Computed values

crystal	symmetry	functional	average distance from the Sc site to its 3 nearest neighbors [Å]
Sc4S2TeSeH4	C2/m	r2SCAN meta-GGA	2.074